DFT results

| Crystal | Case | Theory | Remark | O 1s binding energy shift without final-state effects, relative to the O average in the defect-free film [eV] | Initial-state O 1s core-level binding energy shift relative to the same atom in the defect-free structure [eV] |
|---|---|---|---|---|---|
| non-crystalline InGaZnO4 | O atom (bonded to 2 In, 1 Ga and 1 Zn; 3.64 Å from the defect) at interstitial H (charge -1; as H on metal; nearest metals Zn at 1.7 Å, In at 2.1 Å, Zn at 2.9 Å, Ga at 3.0 Å and In at 3.2 Å) | DFT-r2SCAN | not checked against measurements; a learned potential made the glass; usually not the lowest form at this charge; includes a lasting rearrangement of the glass; without the cell's charged background, about 0.2 eV higher per unit of positive charge; with the core hole its sign may differ | 0.31 | 0.00 |